First-principles data

We ran PBEsol on LaAl2Si2 (P-3m1) (+3% biaxial strain in the (0001) plane, other dimensions held) and found that its lowest optical-branch frequency at the BZ center (negative for an imaginary mode) is 123.9 cm⁻¹. When YTiIr2 (P4/mmm, tetragonal) is calculated with LDA, the lowest optical-branch frequency at the BZ center (negative for an imaginary mode) is 92.55 cm⁻¹. When In2GaBAs4 (Pmm2) is calculated with PBEsol, the lowest optical-branch frequency at the BZ center (negative for an imaginary mode) is 52.48 cm⁻¹. When Zn2Cd2STe3 (C2, monoclinic) is calculated with r2SCAN, the lowest optical-branch frequency at the BZ center (negative for an imaginary mode) is 46.67 cm⁻¹. When TiPt2S2Se4 (P3m1) (-0.5% biaxial strain in the (0001) plane) is calculated with r2SCAN+D3(BJ), the lowest optical-branch frequency at the BZ center (negative for an imaginary mode) is 26.29 cm⁻¹. We ran r2SCAN on Ga6N2P3As (P3m1, trigonal) ((0001) in-plane biaxial strain of +2%) and found that its lowest optical-branch frequency at the BZ center (negative for an imaginary mode) is 47.17 cm⁻¹. We ran r2SCAN on Cd4ZnSTe4 (R3m) and found that its lowest optical-branch frequency at the BZ center (negative for an imaginary mode) is 21.99 cm⁻¹, its orientation-averaged phonon thermal conductivity at 300 K is 3.902 W/m·K, its κL perpendicular to c at 300 K is 4.083 W/m·K and its average κL at 300 K (isotopically pure) is 3.960 W/m·K. When HgZn3Se3Te (R3m, rhombohedral) is calculated with Stillinger-Weber (force field), the lowest optical-branch frequency at the BZ center (negative for an imaginary mode) is 36.23 cm⁻¹.